First-principles data

Ba$_2$NbN$_3$ [#15] was studied in r²SCAN, where its bulk modulus equals 67 GPa. Mn(SeO3)2 [P21/c] was studied in r²SCAN, where its bulk modulus equals 41 GPa.